Computed values

Within WC, tetragonal CaMgGeSiN4 (I-4) (superlattice with 1/1 periodicity) is found to have an electron effective mass of 0.30 m_0.

Within AM05, K6OSe2 (P-3m1) is found to have an electron effective mass of 0.30 m_0.

Within DFT-PBEsol, rhombohedral Y4C2SeS (R3m) (superlattice with 1/1 periodicity) (remark: doubtful: the gap is so narrow that the bands may be inverted) is found to have an electron effective mass of 0.16 m_0.

Within DFT (r2SCAN), rhombohedral Y2CSe (R3m) is found to have an electron effective mass of 0.30 m_0.